With r²SCAN, we obtain for an Al6CoSi2(11-20) slab (P-62m) (outermost layer Al, subsurface 2 Al, Al and CoSi2) a vacuum work function of 3.98 eV.

Calculations on a MAB phase manganese aluminum boride(001) slab (Cmmm) (outermost layer 2 Mn, subsurface AlB2) with r²SCAN yield a vacuum work function of 3.83 eV.

Calculations on a Pt3YP(001) slab (P4mm) (outermost layer P, subsurface 2 Pt) with r²SCAN yield a vacuum work function of 4.93 eV.

Calculations on a Pd5Fe(110) slab (Cmmm) (outermost layer Pd, subsurface Fe) with r²SCAN yield a vacuum work function of 4.49 eV.